{"compound": "rhombohedral Sc4Pd2AuGa", "space_group": "R-3m, rhombohedral", "system": "Zn replacing Ga, 1 in 4", "method": "HSE", "remark": "doubtful: it includes the strain energy of another functional's geometry", "energy of substitution [eV]": 0.6}
{"compound": "hexagonal ScPt2Sn", "space_group": "P63/mmc, hexagonal", "system": "Zn replacing Sn, 1 in 8", "method": "r2SCAN+SOC", "remark": "doubtful", "energy of substitution [eV]": 0.3}
{"compound": "BeAg2SnTe4", "space_group": "I-42m", "system": "Cu substituting for Ag, 1 in 8", "method": "r2SCAN+SOC", "remark": "doubtful: it includes the strain energy of another functional's geometry", "energy of substitution [eV]": 0.0}
{"compound": "orthorhombic RuB2", "system": "Ga replacing B, 1 in 16", "method": "r²SCAN", "energy of substitution [eV]": 2.2}
{"compound": "hexagonal Sc5Si3", "space_group": "P63/mcm, hexagonal", "system": "Cu replacing Si, 1 in 12", "method": "GGA-PBEsol", "energy of substitution [eV]": 2.1}
{"compound": "La2BiO2", "space_group": "I4/mmm", "system": "Ta substituting for Bi, 1 in 5", "method": "GGA-PBEsol", "energy of substitution [eV]": 5.5}
{"compound": "tetragonal CuAuO2", "space_group": "I4122, tetragonal", "system": "Cd replacing Au, 1 in 8", "method": "r2SCAN+SOC", "remark": "doubtful: it includes the strain energy of another functional's geometry", "energy of substitution [eV]": -2.0}
{"compound": "triclinic MgBi2F12", "space_group": "P-1, triclinic", "system": "O replacing F (site 4 of 6), 1 in 24", "method": "vdW-DF", "remark": "doubtful: it includes the strain energy of another functional's geometry", "energy of substitution [eV]": 3.2}
{"compound": "sodalite-type Ca4Al6O13", "system": "In replacing Ca, 1 in 8", "method": "GGA-PBEsol", "energy of substitution [eV]": 4.6}
{"compound": "WRh3", "space_group": "P63/mmc", "system": "In substituting for Rh, 1 in 18", "method": "MACE-MPA-0 (machine-learned potential)", "energy of substitution [eV]": 1.3}
{"compound": "Pt2PdAl", "space_group": "Fmmm", "system": "Ga substituting for Al, 1 in 8", "method": "r²SCAN", "energy of substitution [eV]": 0.9}
{"compound": "triclinic HgI2Cl", "space_group": "P1, triclinic", "system": "Se replacing I (site 3 of 4), 1 in 16", "method": "rVV10", "energy of substitution [eV]": 1.4}